Simulation summary

- barium aluminum phosphide Ba2AlP2 (space group Cmc2_1): PET-OMat-S (machine-learned potential) K_0 33 GPa
- BaCaTa2O6 (space group P4/mmm): MACE-MPA-0 (machine-learned potential) K_0 175 GPa
- VSn3S5Se3 (space group Cm): SevenNet-0 (machine-learned potential) K_0 30 GPa
- titanium tungsten selenide TiWSe4 (space group P2/m), on the lattice of HfWSe4: rVV10 K_0 30 GPa
- Zr2AlC MAX phase: r²SCAN K_0 131 GPa
- Nb2Ir2GaBi (space group I-42d): r²SCAN K_0 176 GPa
- ruthenium nickel tin silicide Ru2NiSnSi2 (space group P4/mmm), on the lattice of Ru2NiGeSi2: r²SCAN (remark: doubtful: a control may not isolate what it is meant to, or may not be quite as described) K_0 308 GPa
- Cu3Ni3Cd2 (space group Pmmm), on the lattice of Pt3Ni3Cd2: MACE-MPA-0 (machine-learned potential) K_0 71 GPa